| Crystal | Symmetry | System | Theory | Computed energy band gap [eV] |
|---|---|---|---|---|
| (110) F5K4Rb surface | #12 | slab thickness = 10.8 Å | HSE06 | 5.89 |
| InAl4Sb5 | I-4 | - | PBEsol | 1.09 |